Simulation summary

Crystal & Symmetry & Case & Functional & Remark & Result \\
\hline
Ge(001)-(2×1) with all other surface sites capped by H & - & reaction SiH2Cl2(g) → SiHCl2* + H* (dissociative adsorption) at the two atoms of one dimer (bare Ge and bare Ge), 2.56 nm² simulation cell & transition-state theory on HSE06-D3(BJ)//r²SCAN+rVV10 & r2SCAN+rVV10 missed its lab check on barriers & log10 of the reaction rate per free site in s⁻¹ from the gas at 1 Torr and 300 °C 1.1; log10 of the reaction rate per free site in s⁻¹ from the gas at 1 Torr and 400 °C 1.1; log10 of the reaction rate per free site in s⁻¹ from the gas at 1 Torr and 500 °C 1.2; base-10 logarithm of the rate constant (s⁻¹) at 300 °C, with the adsorbed state as the initial state 7.1; base-10 logarithm of the rate constant (s⁻¹) at 400 °C, with the adsorbed state as the initial state 7.8; base-10 logarithm of the rate constant (s⁻¹) at 500 °C, with the adsorbed state as the initial state 8.3 \\
W (110), bare & - & HfCl4 adsorbed on a full inhibitor layer of isopropanol (bound by iPrOH → C3H7O* + ½ H2; 4.0 per nm²), supercell area 1.48 nm², p_gas = 10 Pa & transition-state theory on optB88-vdW//r²SCAN+rVV10 & not checked against measurements; it binds more strongly between the inhibitors; rates may be too high at low temperature; with estimated vibrations & log10(equilibrium coverage) of the molecularly adsorbed species at 250 °C, as a fraction of sites and with reactions neglected -8.7 \\
omega-tungsten diboride & - & - & optB88-vdW//rev-vdW-DF2 & not checked against measurements & heat of formation at 298 K from harmonic phonons -0.305 eV/atom \\
Mg substituting for Si at the (110) twin boundary in MnP-type NiSi & - & 2.94 solute atoms per nm² & PBEsol + Landauer transport & the same calculation in r2SCAN missed its lab check on pure metals' clean boundaries; may not be converged & change in specific resistance relative to the clean grain boundary 0.42 fΩ m²; area-normalized resistance 1.56 fΩ m²; ⟨R⟩, average electron reflection probability 49.1 %; conductance per area from the Landauer formula 0.3138 ×10¹⁵ S/m² \\
densified amorphous SiO2 & - & one HF molecule & transition-state theory on rev-vdW-DF2 on r²SCAN+rVV10 geometries & not checked against measurements; the glass is a bond-switching model; may hold only below about 10^4 Pa; uncertain by an order of magnitude or more; a real film may be far more permeable; in some cells a lower path may be missing & log10 of the permeability coefficient in mol/(m·s·Pa) at infinite dilution and 25 °C, median over 5 simulation cells -28.9 \\
reaction SiH3Cl* → SiH3* + Cl* on Si-terminated C54-TiSi2(111) precovered with 10.3 Cl per nm² & - & periodic surface cell of 1.36 square nanometres & rev-vdW-DF2 & this method missed its lab check on clean surfaces' barriers; the layer has a lower arrangement that the search missed; the barrier may be too high, as the path starts above the reactants' lowest state; the surface itself rearranges; counts from the reactant's rearranged layer; the top may be too high, as its layer is in a higher form than the reactant's; may include a further rebuilding of the surface & saddle-point energy with respect to the gaseous reactant 2.01 eV \\
elementary step SiH₃CH₃* → SiH₂CH₃* + H* on the Si-terminated (210) surface of TiSi (cell with b < c < a) & - & - & harmonic transition-state theory on rev-vdW-DF2 & this method missed its lab check on barriers & log10 of the forward rate constant in s⁻¹ at 200 °C 11.1; log10 of the forward rate constant in s⁻¹ at 300 °C 11.5; log10 of the forward rate constant in s⁻¹ at 400 °C 11.8; log10 k_b (s⁻¹ per site, unit coverages) at 300 °C 10.0; log10 of the reactive sticking coefficient at 300 °C 0.0 \\
neutral Li atom interacting with a neutral Mg atom in vacuum & - & lowest electronic state found, head-on collision, vs. center-of-mass energy & scalar-relativistic CCSD(T) & not checked against measurements & r_min at 1 eV 2.086 Å; r_min at 3 eV 1.673 Å; r_min at 10 eV 1.154 Å; r_min at 30 eV 0.827 Å; r_min at 100 eV 0.570 Å; r_min at 300 eV 0.3558 Å \\
reaction NbH3Cp2(g) + Si2Cl6(g) + 5/2 H2(g) → NbSi2(s) + 2 CpH(g) + 6 HCl(g) & - & - & rev-vdW-DF2 & this method missed its lab check, putting depositions too far uphill & electronic energy of reaction 3.91 eV; Gibbs free energy of reaction at 200 °C and 1 bar partial pressure of each gas 1.38 eV; Gibbs free energy of reaction at 300 °C and 1 bar partial pressure of each gas 0.85 eV; Gibbs free energy of reaction at 400 °C and 1 bar partial pressure of each gas 0.32 eV \\
gas-phase reaction SiH3N(CH3)2 → HN(CH3)2 + SiH2 & - & - & transition-state theory on ωB97M-V//PBE0-D3(BJ) with Lindemann falloff & this method missed its lab check on main-group rates & lg(k/s⁻¹) at 300 °C in 100 Pa of N₂ -11.9 \\
PtCl₂(CO)₂ + AlI₃ → PtClI(CO)₂ + AlClI₂ (gas-phase ligand exchange) & - & - & ωB97X-D3(BJ) & - & Pt–Cl interatomic distance for the bond that reacts in the first reactant 2.28 Å; Pt-Cl Mayer BO (reacting bond, reactant 1) 0.81; Hirshfeld charge q_Pt in reactant 1 0.33 e; d(Al–I) of the reacting bond in the second reactant 2.43 Å; BO_Mayer(Al–I) of the reacting bond in reactant 2 1.29; Hirshfeld charge at the Al center of the second reactant 0.35 e \\
hydrogenated amorphous Si network (H₁₂Si₁₀₈) in which 10% of the atoms are H & - & reaction Si-H + HF → Si-F + H2 of one molecule with one Si-H bond, at one 1.5 Å bond picked as typical, with the attacked Si bonded to H at 1.50, Si at 2.30, Si at 2.30 and Si at 2.36 Å, and the leaving H to 1 Si, with the molecule beside it, before it reacts & r²SCAN+rVV10 & a learned potential made the glass & internuclear distance r between the attacked silicon and the leaving hydrogen 1.51 Å; d(Si–F) between the attacked atom and the F from the molecule 3.98 Å; distance between the F of the molecule and the transferred H 0.94 Å; interatomic distance from the departing H to the transferring H 1.65 Å \\
hydroxylated (1̄11) surface of monoclinic HfO₂ with 2.3 terminal and 2.3 bridging OH groups per nm² & - & Cl atom (bonded to Al) of intact adsorbed AlCl3, at a coverage of 0.76/nm² & r²SCAN+rVV10 & - & Cl-Al bond distance 2.18 Å; z − z(top heavy atom of the adsorbate-free surface) 2.8 Å \\
L12 scandium trialuminide & Pm3̄m, No. 221 & antimony-for-scandium substitution (Sb_Sc) & RPBE & not checked against measurements & Ω_rel 11.5 Å³; slope of the defect formation energy versus biaxial strain in the (001) plane (tensile positive) -93 meV/%; strain derivative of the defect formation energy under uniaxial tension along [100] -38 meV/% \\
wurtzite gallium(III) nitride & P6₃mc, No. 186 & hydrogen–nitrogen defect pair (Hᵢ–Nᵢ), charge +1, C1 symmetry, local vibrational mode: the 6th highest of 7, in a phonon gap & r2SCAN & - & fraction of the mode's kinetic energy localized on the defect's N atom 0.52; fraction of the mode's kinetic energy on one N atom 1.34 Å from the defect N atom 0.20; fractional contribution to the mode kinetic energy from a Ga atom in the neighbourhood of the defect 0.09; mode KE fraction on one Ga (1.98 Å from defect N) 0.06; fraction of the mode's kinetic energy localized on the defect's H atom 0.05; mode KE fraction on one Ga (1.97 Å from defect N) 0.03 \\
gas-phase ion-pair formation e⁻ + GaCl2(dmp) → GaCl(dmp)⁺ + Cl⁻ + e⁻ & - & dmp: 3-dimethylaminopropyl & PBE0-D3(BJ)//ωB97X-D3(BJ) & not checked against measurements & minimum energy thermochemically required for the reaction at 0 K 6.64 eV \\
polar orthorhombic (Pca21) HfO₂ with Sc on 6.25% of the cation sites and compensating vacancies on 1.56% of the O sites & - & film orientation (111), biaxial strain 0%, alloy model: one Hf₃₀Sc₂O₆₃ SQS, domain state: single, tensor axes: 1 = long axis, 3 = P direction from the fluorite reference & LDA & not checked against measurements & d33,f along the film normal -1.05 pm/V \\
an N vacancy with added O near the interface of pseudomorphic Al0.25Ga0.75N on GaN(0001) & - & 1.6 Å into the GaN from interface 1, the Ga face, (0001), of GaN against Al0.25Ga0.75N & r2SCAN & one site in one model; shallow levels aren't counted & thermodynamically stable charge state for all Fermi levels in the GaN gap 1 e \\
cubic gallium(III) phosphide & - & tin-for-gallium substitution (Sn_Ga) & r2SCAN & - & net atomic charge of Sn from Bader analysis, defect charge state +1 1.07 e \\
low-density amorphous InGaZnO₄ (4.75 g/cm³) & - & O atom (bonded to 2 In and 1 Ga; 3.26 Å from the defect) at an O vacancy (charge +2; the missing O was bonded to 3 In and 1 Ga; nearest metals In at 2.4 Å, In at 2.6 Å, Ga at 2.7 Å, In at 3.0 Å and Zn at 3.6 Å) & r2SCAN & such values missed their lab check; a learned potential made the glass; the structure isn't a minimum in HSE06; includes a lasting rearrangement of the glass & ¹⁷O quadrupolar coupling constant C_Q 5.68 MHz; EFG tensor asymmetry 0.09 \\
amorphous 5:1:6 indium-gallium-zinc oxide & - & O atom (bonded to 1 In, 1 Ga and 2 Zn; 3.44 Å from the defect) at an O vacancy holding two H (charge +2; as one H on metal and a hydroxyl; the missing O was bonded to 3 In; nearest metals In at 2.0 Å, In at 2.3 Å, In at 2.6 Å, In at 2.9 Å and In at 3.3 Å) & r2SCAN & such values missed their lab check; a learned potential made the glass & ¹⁷O quadrupolar coupling constant C_Q 2.43 MHz; EFG tensor asymmetry 0.61 \\
HfO₂ (orthorhombic, (100) orientation) on Al₂O₃ (amorphous) & - & Hf atom (bonded to 6 O at 2.01 to 2.14 Å; 1.6 Å into the orthorhombic HfO2 from the interface) in a stack & PBEsol ΔSCF on HSE06 geometries & atoms' shifts narrowly missed their lab check; one small model of the interface; the frozen core made Hf's shifts 21% too large in test molecules & Hf 4f CLS (ref. mean BE inside o-HfO₂) -0.28 eV; initial-state part of the Hf 4f shift (relative to the mean line inside the orthorhombic HfO2) -0.43 eV; final-state (screening) part of the Hf 4f shift (relative to the mean line inside the orthorhombic HfO2) 0.15 eV \\
a 6-atom Ta cluster on Ru(0001) & - & unreacted with the surface & RPBE & the same calculation in r2SCAN+rVV10 missed its lab check; a larger cell may hold a lower, longer shape & energy of the heaped or upright form less the flat-lying form 1.22 eV \\
AlHCl₂ adsorbed on the Mo(110) surface & - & - & rev-vdW-DF2 & some starts fell apart, so it may be short-lived & shortest adsorbate-to-substrate Al–Mo bond distance 2.56 Å; shortest adsorbate-to-substrate Cl–Mo bond distance 2.77 Å; shortest adsorbate-to-substrate H–Mo bond distance 1.91 Å; r_max(Al–Cl), adsorbate-internal bonds 2.20 Å; Al–H bond length in the adsorbate 1.74 Å \\
gas-phase reaction Se(CF3)Cl → SeCl + CF3 & - & - & r²SCAN-D4//PBE0-D3(BJ) & - & enthalpy of bond dissociation at 298 K 231.0 kJ/mol \\
Mo/o-Hf₀.₅Zr₀.₅O₂/Mo stack in short circuit ((001)-oriented Pca2_1 film, (110)-oriented metal) & - & 8 cation planes thick, ordered alloy, bcc Mo strained to fit the film, abrupt single-domain model, polarization counted from cubic fluorite, polarized from bottom to top, with one O vacancy between cation planes 2 and 3 from the bottom, on a site that is threefold in the bulk, one per 79 Å², neutral cell & r²SCAN+rVV10 & not checked against measurements & vacancy–Zr NN distance in the optimized structure 2.41 Å; vacancy–O NN distance in the optimized structure 1.93 Å; vacancy–Hf NN distance in the optimized structure 2.24 Å \\
beta-trisilicon tetranitride & - & boron–phosphorus defect pair (B_Si–P_Si), charge +1, spin 1/2, about C1 symmetry, nucleus: Si with 4 N at 1.72 to 1.82 Å, 1.82 Å from the atom with the most spin & DD-PBE0 on HSE06 geometries & - & spin-up minus spin-down electron count in the atom's Voronoi cell -0.001 electrons \\
1,2,4-triazole adsorbed on bare α-MoO3(010) & - & molecular adsorption, coverage 0.77 nm⁻² & r²SCAN+rVV10 & - & deformation energy of the substrate 0.04 eV; molecular deformation energy on adsorption 0.00 eV; adsorbate-surface interaction energy relative to the deformed fragments -0.43 eV; nonlocal dispersion contribution to the adsorption energy -0.21 eV \\
bare Rh(111) facet & - & reaction BCl3 → BCl2* + Cl* (dissociative adsorption), 0.99 nm² simulation cell & RPBE//r²SCAN+rVV10 & not checked against measurements; its electronic state is in doubt; r2SCAN+rVV10's magnetism here may be an artefact & adsorption energy before reaction (negative if bound) -0.01 eV; energy of reaction, from isolated reactants to product -0.63 eV; reaction energy at the most stable site found, from separated reactants to product -0.69 eV \\
bulk Si (Fd-3m) containing Ga_Si defects at a site fraction of 0.781% (3.9×10²⁰ cm⁻³) & - & periodic dopants in the neutral charge state, lattice vectors of the r2SCAN-relaxed undoped host & r2SCAN & - & ⟨Δa/a⟩ expected on full cell relaxation 0.036 %; solute lattice expansion coefficient (linear strain per solute number density) 0.93 Å³ \\
otherwise H-covered Si(110) & - & band of the symmetric C-H stretch of CH3 bonded to Si (one mode per cell) at the reacting site before the step SiH2CH3* → SiH* + CH4(g) (at two bonded surface atoms (Si-SiH2CH3 and Si-H)), 1.3 nm² cell & rev-vdW-DF2 & not checked against measurements & IR intensity per cell with the field normal to the surface 2.3 km/mol \\
gas-phase dissociative ionization e⁻ + NiH(acac) → Ni(acac)⁺ + H + 2 e⁻ & - & acac: acetylacetonato & ωB97M-V//ωB97X-D3(BJ) & not checked against measurements & minimum energy thermochemically required for the reaction at 0 K 9.61 eV \\